DFT results

MgRhZn₂O₆ (magnesium rhodium zinc oxide) (#146), at 5 gigapascals | DFT (LDA) | density of states within about 0.2 eV of the Fermi level: 0.693 states/eV per atom
Ti-Co compound Ti₃Co₅ (#65) | DFT-r2SCAN | density of states within about 0.2 eV of the Fermi level: 0.529 states/eV per atom | spin polarisation near the Fermi level: 5.67 % | largest spin moment on one atom: 1.194 μB
CoAg (P4/nmm), on the lattice of CoPt | PBEsol+SOC | density of states within about 0.2 eV of the Fermi level: 0.724 states/eV per atom | largest spin moment on one atom: 1.572 μB | largest orbital moment on one atom, in size: 0.060 μB
MoS₂Se₂Sn (#164) | DFT (LDA) | density of states within about 0.2 eV of the Fermi level: 0.284 states/eV per atom